First-principles data

| Compound | Case | Method | Remark | Result |
|---|---|---|---|---|
| the reaction SiH3CH3* → CH3* + SiH3* on Ni/Si-terminated NiSi(111) precovered with 1.9 (Cp) per nm² | 1.54 nm² cell | RPBE//rev-vdW-DF2 | not checked against measurements; an adsorbed state may be short-lived | reaction energy (each species adsorbed separately) -1.07 eV |
| amorphous GeS2 | reaction S-S + NH3 → S-NH2 + H-S of one molecule with one S-S bond, at one 2.06 Å bond picked as typical, with the attacked S bonded to 2 S, and the leaving S to 1 S and 1 Ge at an angle of 96° to the bond | PBE0-D3(BJ) on r2SCAN+rVV10 geometries | the same calculation in r2SCAN+rVV10 missed its lab check on reaction energies; a learned potential made the glass | reaction energy (from the free gas and the empty glass, negative if favourable) 0.19 eV |
| hydroxylated rutile SnO2(110) at terminal and bridging OH coverages of 4.7 and 4.7 per nm² | reaction O-H* + WF6 → O-WF5* + HF (first ligand exchange), surface cell area 1.29 nm² | RPBE//r2SCAN+rVV10 | not checked against measurements; sensitive to the slab's thickness | reaction energy (from the separated reactants to the separated products) 0.52 eV; reaction energy (from the separated reactants to the separated products, at the best site found) 0.20 eV; reaction energy (from the separated reactants to the adsorbed products, before desorption) 0.25 eV; desorption energy of the gaseous product 0.27 eV |
| amorphous HfAl2O5 network | reaction Al-O + HCl → Al-Cl + H-O of one molecule with one Al-O bond, scission of one typical 1.8 Å bond, first shell of attacked Al: 5 O, of departing O: 2 Al + 1 Hf, O-centered angles involving this bond 101° and 103° | rev-vdW-DF2 on r2SCAN+rVV10 geometries | the same calculation in r2SCAN+rVV10 missed its lab check on reaction energies; a learned potential made the glass; other bonds change too; the search is unsure in glasses with a metal; the molecule falls apart with no barrier; the attacked bond doesn't fully break; includes a lasting rearrangement of the glass | reaction energy (from the free gas and the empty glass, negative if favourable) 2.54 eV |
| AlFI3* → AlI3* + F* on the Al-terminated D0₂₃ ZrAl3(110) surface | - | RPBE//rev-vdW-DF2 | this method puts whole depositions too far uphill | reaction energy (each species adsorbed separately) -0.51 eV |
| Ir(CH2CHCHCH2)* + O* → Ir* + CH2CHCH(CH2)O* on Ir(100) | - | rev-vdW-DF2 | this method puts whole depositions too far uphill | reaction energy (each species adsorbed separately) 0.55 eV |
| amorphous Y2O3 network | reaction Y-O + NH3 → Y-NH2 + H-O of one molecule with one Y-O bond, a single bond of length 2.12 Å selected for low TS energy, target Y bound to 5 O, departing O bound to 4 Y at 96°, 98° and 160° from the bond | r2SCAN+rVV10 | this method missed its lab check on reaction energies; a learned potential made the glass; other bonds change too; the search is unsure in glasses with a metal; the attacked bond doesn't fully break | reaction energy (from the free gas and the empty glass, negative if favourable) -0.53 eV |
| reaction Ru(acac)* + H* → Ru* + Hacac* on Al/Ru-terminated RuAl(110) | Hacac: acetylacetone (enol), acac: acetylacetonate | RPBE//rev-vdW-DF2 | this method puts whole depositions too far uphill | reaction energy (each species adsorbed separately) 0.84 eV |
| F-terminated Ge(100)-(2×1), one F per dimer atom | etch step (*Ge)2GeF2 + Cl(g) → (*Ge)GeClF2 + *Ge• (Cl• breaking the Ge-Ge back bond; once the site has reacted with 1 F2), surface unit cell of 1.28 nm² | RPBE//r2SCAN+rVV10 | not checked against measurements; its electronic state is in doubt; without the halogen atom's spin-orbit coupling | reaction energy (from the separated reactants to the product) -1.53 eV |
| Si(100)-(2×1), with one Cl on each dimer atom | etch step (*Ge)SiCl3 + *Si-Cl → *Ge-*Si + SiCl4(g), where the two that stay were already bonded before the step (SiCl4 leaving, with a neighbour's Cl; once the site has reacted with 2 Cl2; Ge in place of two of the site's Si neighbours), 1.18 nm² cell | HSE06-D3(BJ)//r2SCAN+rVV10 | not checked against measurements; includes the strain of a crowded layer | reaction energy (to the adsorbed products, before desorption) -0.69 eV |
| amorphous Zn2SiO4 network | reaction Si-O + H2 → Si-H + H-O of one molecule with one Si-O bond, one representative 1.68 Å bond forming angles of 87°, 108° and 108° at O, with 4 O ligands on the attacked Si and 1 Si and 3 Zn on the leaving O | PBE0-D3(BJ) on r2SCAN+rVV10 geometries | the same calculation in r2SCAN+rVV10 missed its lab check on reaction energies; a learned potential made the glass; other bonds change too; the search is unsure in glasses with a metal; reducing the cations instead may be far more favourable | reaction energy (from the free gas and the empty glass, negative if favourable) 1.14 eV |
| CH3CH(CH2)CH3 ligand loss from Al(CH3CH(CH2)CH3)F* to give AlF* and CH3CH(CH2)CH3* on the Al-terminated (100) surface of NiAl | - | r2SCAN+rVV10//rev-vdW-DF2 | this method puts whole depositions too far uphill | reaction energy (each species adsorbed separately) -0.34 eV |
| GaAs (001) (beta2(2x4) reconstruction, otherwise clean) | reaction C2H5* + H* → C2H6(g) (recombinative desorption) at a threefold atom at the trench's edge and the dimer atom that it bears (Ga-C2H5 and As-H), surface cell area 2.55 nm² | rev-vdW-DF2//r2SCAN+rVV10 | not checked against measurements; the surface rearranged as it relaxed | reaction energy (to the separated products) -0.11 eV; reaction energy (to the adsorbed products, before desorption) -0.38 eV; desorption energy of the gaseous product 0.26 eV |
| otherwise clean InN(11-20) | reaction NH2* → NH* + H* (decomposition of an adsorbed fragment; the group's H moves to a surface N atom that is three or more bonds from its site, and its N atom bonds to a surface In atom that is two bonds from its site) at two bonded surface atoms (In-NH2 and N-H), 1.40 nm² cell | rev-vdW-DF2//r2SCAN+rVV10 | not checked against measurements | reaction energy 0.74 eV; reaction energy (to the product, at the best site found) 0.22 eV |
| amorphous Ta3N5 network | reaction Ta-N + H2S → Ta-SH + H-N of one molecule with one Ta-N bond, averaged over 2 representative bonds | r2SCAN on r2SCAN+rVV10 geometries | the same calculation in r2SCAN+rVV10 missed its lab check on reaction energies; a learned potential made the glass; the search is unsure in glasses with a metal; many such bonds gave no path; at some sites the attacked bond doesn't fully break; at some sites it includes a lasting rearrangement of the glass | reaction energy (from the free gas and the empty glass, negative if favourable) 1.18 eV |
| β-Si3N4(0001) surface with 6.0 NH2 and 6.0 NH groups per nm² | etch step (*N)2(*NH)Si(NH2) + HCl(g) → (*N)2(*NH)SiCl + NH3(g) (HCl replacing NH2), surface unit cell of 1.50 nm² | HSE06-D3(BJ)//r2SCAN+rVV10 | not checked against measurements | reaction energy (from the separated reactants to the separated products) -0.48 eV; reaction energy (from the separated reactants to the adsorbed products, before desorption) -0.75 eV; desorption energy of the gaseous product 0.27 eV |